First-principles data

## low quartz (SiO$_2$), $\mathrm{O_{i}}$, lowest-energy configuration for each charge state
DFT-HSE06 results
remark: the supercell may bias an open shell's anisotropy; not checked against measurements
change in formation energy at a hydrostatic volume change of -1.5% (charge -1, Fermi level at the valence band top): 26 meV
change in formation energy at a hydrostatic volume change of +1.5% (charge -1, Fermi level at the valence band top): -25 meV
change in formation energy at -2% biaxial strain in the (001) plane (charge -1, Fermi level at the valence band top): 53 meV
change in formation energy at -1% strain under uniaxial stress along [100] in the most favourable orientation (charge -1, Fermi level at the valence band top): -11 meV
change in formation energy at +1% strain under uniaxial stress along [100] in the most favourable orientation (charge -1, Fermi level at the valence band top): -51 meV

## β-SiC, $\mathrm{Si_{i}}$, lowest-energy configuration for each charge state
DFT-HSE06 results
remark: not checked against measurements
change in formation energy at a hydrostatic volume change of -1.5% (charge +4, Fermi level at the valence band top): 212 meV
change in formation energy at a hydrostatic volume change of +1.5% (charge +4, Fermi level at the valence band top): -205 meV
change in formation energy at -2% biaxial strain in the (001) plane in the most favourable orientation (charge +4, Fermi level at the valence band top): 725 meV
change in formation energy at +2% biaxial strain in the (001) plane in the most favourable orientation (charge +4, Fermi level at the valence band top): 249 meV
change in formation energy at -1% strain under uniaxial stress along [110] in the most favourable orientation (charge +4, Fermi level at the valence band top): 375 meV
change in formation energy at +1% strain under uniaxial stress along [110] in the most favourable orientation (charge +4, Fermi level at the valence band top): 64 meV

## hexagonal La$_2$O$_3$ [P$\bar{3}$m1], $\mathrm{Al_{La}}$-$\mathrm{V_{La}}$ associate, lowest-energy configuration for each charge state
DFT-HSE06 results
remark: not checked against measurements
change in formation energy at a hydrostatic volume change of -1.5% (charge -3, Fermi level at the valence band top): -36 meV
change in formation energy at a hydrostatic volume change of +1.5% (charge -3, Fermi level at the valence band top): -7 meV
change in formation energy at -2% biaxial strain in the (001) plane (charge -3, Fermi level at the valence band top): -589 meV
change in formation energy at +2% biaxial strain in the (001) plane (charge -3, Fermi level at the valence band top): -66 meV
change in formation energy at -1% strain under uniaxial stress along [100] in the most favourable orientation (charge -3, Fermi level at the valence band top): -141 meV
change in formation energy at +1% strain under uniaxial stress along [100] in the most favourable orientation (charge -3, Fermi level at the valence band top): -51 meV

## zinc-blende GaP, $\mathrm{Mn_{Ga}}$, lowest-energy configuration for each charge state
DFT-HSE06 results
remark: not checked against measurements
change in formation energy at a hydrostatic volume change of -1.5% (charge 0): 22 meV
change in formation energy at a hydrostatic volume change of +1.5% (charge 0): -24 meV
change in formation energy at -2% biaxial strain in the (001) plane in the most favourable orientation (charge 0): -54 meV
change in formation energy at +2% biaxial strain in the (001) plane in the most favourable orientation (charge 0): -168 meV
change in formation energy at +1% strain under uniaxial stress along [110] in the most favourable orientation (charge 0): -41 meV